Crystal & Symmetry & System & Theory & Result & experimental value \\
\hline
rhombohedral KNbO3 & R3m & - & r2SCAN & a-axis length 5.680 Å; cell parameter along the c axis 6.985 Å; volumetric mass density 4.595 g/cm^3; ⟨d$_{NN}$⟩ 2.065 Å; minimum first-shell coordination distance d$_{min}$ of O 1.892 Å; longest O bond length in the first coordination shell 2.143 Å & KNbO3 (rhombic, Amm2): density = 4.64 g/cm³ \\
TiMo3S6Te2 & P3m1 & - & BEEF-vdW & mean atomic volume 21.2 A^3/atom & - \\
Na2BiOF5 & I4mm & - & PBE0 & theoretical E$_{g}$^dir 4.579 eV & - \\
BSe & P$\bar{3}$m1, No. 164 & - & HSE06+D3(BJ) & theoretical E$_{g}$ 2.75 eV & - \\
OsPt$_{2}$ & P$\bar{3}$m1, No. 164 & - & BEEF-vdW & mean atomic volume 15.3 A^3/atom & - \\
Ga$_{2}$Se$_{2}$Te & R$\bar{3}$m, No. 166 & (0001) in-plane biaxial strain of +1%, no out-of-plane cell relaxation & HSE06 & theoretical E$_{g}$ 0.00 eV & - \\
BaMgBiF & P4/nmm, No. 129 & - & r2SCAN & B$_{0}$ 40 GPa & - \\
AgCuZnTiSe$_{4}$ & I$\bar{4}$, No. 82 & - & HSE06 & theoretical E$_{g}$ 1.62 eV & - \\